First-principles data

[DFT (r2SCAN)] WReO6 in P4/mmm, neutral H at an interstitial site (H_i), 32-atom cell, from the pure elements (remark: doubtful: it includes the strain energy of another functional's geometry): defect formation enthalpy ΔHf = 1.81 eV
[DFT-LDA] KNbO3 in Pm, neutral O vacancy (6-fold site), 30-atom cell, from the pure elements (remark: doubtful: it includes the strain energy of another functional's geometry): defect formation enthalpy ΔHf = 4.87 eV
[RPBE] Sn3Si5 in R3m, neutral Si vacancy (site 5 of 5), 32-atom cell, Si-rich (remark: doubtful: it includes the strain energy of another functional's geometry): defect formation enthalpy ΔHf = 1.12 eV
[r2SCAN+D4] NaLiGa8 in C2/m, neutral Ga vacancy (VGa) (site 4 of 4), 30-atom cell, from the pure elements: defect formation enthalpy ΔHf = 0.86 eV
[rev-vdW-DF2] GeBiSb3Te7 in P3m1, neutral Te vacancy (VTe) (site 6 of 7), 36-atom cell, from the pure elements (remark: doubtful): defect formation enthalpy ΔHf = 1.90 eV
[PET-MAD-S 1.6 (machine-learned potential)] ZrTa2C3 in P-3m1, neutral C vacancy (VC) (next to 3 Ta and 3 Zr), 24-atom cell, from the pure elements: defect formation enthalpy ΔHf = 1.30 eV
[DFT (r2SCAN)] TiVO4 in Pc, neutral native O interstitial (O_i), 36-atom cell, from the pure elements (remark: doubtful: it includes the strain energy of another functional's geometry): defect formation enthalpy ΔHf = 1.62 eV
[PBE+rVV10L] Sc2GaAlO6 in R3, neutral Sc vacancy (VSc) (site 2 of 2), 40-atom cell, from the pure elements (remark: doubtful: it includes the strain energy of another functional's geometry): defect formation enthalpy ΔHf = 12.42 eV
[PBE+D3(BJ)] W3VS8 in Pmm2, neutral V-on-W antisite (site 2 of 3), 24-atom cell, from the pure elements: defect formation enthalpy ΔHf = 0.00 eV
[AM05] Ti4HgPbC2 in P-6m2, neutral Ti vacancy (VTi) (site 2 of 2), 32-atom cell, from the pure elements (remark: doubtful: it includes the strain energy of another functional's geometry): defect formation enthalpy ΔHf = 4.71 eV
[MACE-MPA-0 (machine-learned potential)] WMoGeSi3 in P4mm, neutral W on the Si site (WSi) (next to 4 Ge, 4 Mo, 1 Si and 1 W), 24-atom cell, from the pure elements: defect formation enthalpy ΔHf = 2.88 eV
[PET-OMAD-S (machine-learned potential)] InGaAsBi in Pmm2, neutral In-on-Bi antisite, under +2.4% of biaxial strain in the (100) plane ({100} on the underlying tetragonal axes), 32-atom cell, from the pure elements: defect formation enthalpy ΔHf = -0.08 eV
[DFT (PBEsol)] Co2NiSi6 in P-3m1, neutral Si on the Co site (SiCo), 36-atom cell, from the pure elements: defect formation enthalpy ΔHf = 3.13 eV
[DFT (PBEsol)] 4H-SiC in P63mc, neutral F interstitial, 32-atom cell, C-rich: defect formation enthalpy ΔHf = 1.95 eV
[PBE+D3(BJ)] 1T-PtSe2 in P-3m1, neutral Pt vacancy, 27-atom cell, Pt-rich: defect formation enthalpy ΔHf = 2.21 eV
[DFT (PBEsol)] zinc-blende GaP in F-43m, neutral Ga vacancy, 32-atom cell, Ga-rich: defect formation enthalpy ΔHf = 4.40 eV
[DFT (PBE)] In4Al3P5As2 in Cm, neutral P on the As site (PAs) (next to 1 Al and 3 In), 42-atom cell, from the pure elements (remark: doubtful: it includes the strain energy of another functional's geometry): defect formation enthalpy ΔHf = -0.32 eV
[SevenNet-0 (machine-learned potential)] MoSiC2 in P3m1, neutral Si vacancy (VSi) (site 1 of 2), 32-atom cell, from the pure elements: defect formation enthalpy ΔHf = 7.43 eV
[PBE+D3] KRbAu2 in Fm-3m, neutral Au vacancy (VAu), 32-atom cell, from the pure elements (remark: doubtful: it includes the strain energy of another functional's geometry): defect formation enthalpy ΔHf = -0.01 eV
[LAK] C3Si3N8 in Pm, neutral Si on the C site (SiC) (site 1 of 3), 42-atom cell, from the pure elements (remark: doubtful: it includes the strain energy of another functional's geometry): defect formation enthalpy ΔHf = -4.52 eV
[DFT (PBE)] ζ′-Au5Sn, neutral Au vacancy (VAu) (next to 9 Au and 3 Sn), 24-atom cell, Au-rich: defect formation enthalpy ΔHf = 0.20 eV
[PET-OMat-S (machine-learned potential)] Y2Ga2AlInN6 in P1, neutral Y vacancy (VY) (site 1 of 2), 36-atom cell, from the pure elements: defect formation enthalpy ΔHf = 8.50 eV
[DFT (PBE)] SnSi4C3Ge2 in P3m1, neutral Si vacancy (VSi) (site 3 of 4), 30-atom cell, from the pure elements: defect formation enthalpy ΔHf = 1.86 eV
[r2SCAN+rVV10] 2H-WSe2, neutral native Se interstitial (Se_i), 24-atom cell, W-rich (remark: doubtful: it includes the strain energy of another functional's geometry): defect formation enthalpy ΔHf = 5.30 eV
[DFT (PBEsol)] GaBNSb in P3m1, neutral N interstitial, 36-atom cell, from the pure elements: defect formation enthalpy ΔHf = 0.30 eV
[SevenNet-l3i5+D3(BJ) (machine-learned potential)] K2TaNbO6 in P4/mmm, neutral H at an interstitial site (H_i), 30-atom cell, from the pure elements: defect formation enthalpy ΔHf = 0.61 eV
[PET-MAD-S 1.6 (machine-learned potential)] Hf3NbC4 in R-3m, neutral Hf vacancy (VHf) (site 2 of 2), 32-atom cell, from the pure elements: defect formation enthalpy ΔHf = 8.98 eV
[DFT (PBE)] rocksalt PbSe, neutral Se on the Pb site (SePb), 32-atom cell, Se-rich (remark: doubtful): defect formation enthalpy ΔHf = 1.38 eV
[PET-OMat-S (machine-learned potential)] GaAl4P5 in I-4, neutral Al vacancy (VAl), 30-atom cell, from the pure elements: defect formation enthalpy ΔHf = 5.16 eV
[PBE+D3(BJ)] AgInI4 in P2/m, neutral I vacancy (next to 1 Ag and 2 In), 24-atom cell, from the pure elements: defect formation enthalpy ΔHf = 2.14 eV
[PET-OMat-S (machine-learned potential)] Sn2Si4C3Ge3 in P3m1, neutral Sn on the Ge site (SnGe) (site 2 of 3), 36-atom cell, from the pure elements: defect formation enthalpy ΔHf = 1.09 eV
[DFT (PBEsol)] LiRhAl2 in I4/mmm, neutral Rh vacancy, under +2% of biaxial strain in the (001) plane, 32-atom cell, from the pure elements: defect formation enthalpy ΔHf = 3.16 eV